First-principles data

compound; case; method; remark; result
β-Ga2O3; Se_O, oxygen site having 4 gallium neighbours, mean distance 2.01 Å, excess of spin-up over spin-down worth 0 μB at charge +6 and 1 μB at charge +5; DFT-HSE06; "it has rearranged away from the named sites; one charge is never the lowest (negative U); an unsure charge correction"; "mass-weighted lattice relaxation ΔQ between the +6 and +5 charge states 3.75 amu^½ Å; largest atom displacement on changing charge state, +6/+5 0.29 Å"
Rh(C2H4)2Cp adsorbed on Rh(211) precovered with 1.7 (Cp) per nm²; periodic surface cell of 1.78 square nanometres; rev-vdW-DF2; "this method missed its lab check on clean surfaces; the search may have missed a lower arrangement of the layer"; "formation energy (against Rh(C2H4)2Cp(g)) -2.68 eV; shift in adsorption energy vs. the clean surface (positive if weaker) 0.30 eV"
wurtzite ZnO containing 8.33 at.% cadmium relative to total cations; film orientation (0001), biaxial strain +3%, one Zn44Cd4O48 SQS, switching path: uniform, via layered hexagonal; HSE06 on r2SCAN+rVV10 geometries; not checked against measurements; ferroelectric switching barrier 145.5 meV per formula unit
EtOH adsorbed on bare Si(111), with adatoms and rest atoms (2×2); molecular adsorption, coverage 0.65 nm⁻²; r2SCAN+rVV10; -; "Q_Bader(adsorbate), net -0.02 e; shift in the local vacuum level above the surface upon adsorption -1.02 eV"
one additional Ga atom in a low-density amorphous SiO2 network; defect charge +1, ensemble average over cells; DFT-r2SCAN; the glass is a bond-switching model; "Bader charge on the gallium (Ga) atom at the migration transition state 0.88 e; net spin moment at the migration saddle point 0.0 μ_B; nearest-neighbour distance of Ga at the migration saddle point 2.36 Å; deformation energy of the glass at the diffusion transition state 0.38 eV"
sapphire (Al2O3); W_Al, spin-polarized, total moment 2 μB at charge state +1 and 3 μB at charge state 0; HISS; "a lower state was found; such values missed their lab check"; "full width at half maximum of the emission band at 0 K for electron capture at charge +1 0.79 eV; PL band width W(0 K) for hole capture by the 0 state 0.74 eV"
otherwise clean (110)-oriented GaSb surface; "reaction Al(CH3)2* → AlCH3* + CH3* (decomposition of an adsorbed fragment; the group's CH3 moves to a surface Ga atom that is bonded to its site, and its Al atom bonds to a surface Ga atom that is bonded to its site) at two bonded surface atoms (Ga-CH3 and Sb-Al(CH3)2), 1.58 nm² simulation cell"; r2SCAN+rVV10; "this method missed its lab check on barriers; the surface rearranged as it relaxed"; "activation energy from the start of the reaction path 0.58 eV; reverse activation energy 0.04 eV"
In-Ga-O in the amorphous phase (In:Ga at. ratio 1:5); "O atom (of a hydroxyl; neighbours Ga at 1.97 Å (which has 5 O), Ga at 2.10 Å (5 O), Ga at 2.23 Å (5 O); H at 0.964 Å; 0.96 Å from the defect) at interstitial H (charge -1; as a hydroxyl; nearest metals Ga at 2.6 Å, Ga at 2.6 Å, Ga at 2.7 Å, Ga at 2.8 Å and Ga at 3.0 Å)"; r2SCAN ΔSCF; "a learned potential made the glass; metals trap two of the electrons, and in HSE06 such forms are almost never as stable as charge +1; includes a lasting rearrangement of the glass; without the cell's charged background, about 0.2 eV higher per unit of positive charge"; O 1s core-level binding energy shift relative to the O average in the defect-free film 1.48 eV